Ti2ZrCN2 (11-20) (P3m1, No. 156), 7.7 Å film | PET-OMat-S (machine-learned potential) | surface energy: 2.6 J/m2
ordered Cd0.25Zn0.75O (P3m1, No. 156), neutral Zn vacancy defect (Vac_Zn) (site 1 of 3), 32-atom cell, from the pure elements | SevenNet-0 (machine-learned potential) | formation energy: 5.0 eV